Task: estimate the rVV10 result for C₁₂H₄Sb₂Se₂ (P-1).
Answer: density of states within about 0.4 eV of the Fermi energy 0.123 states/eV per atom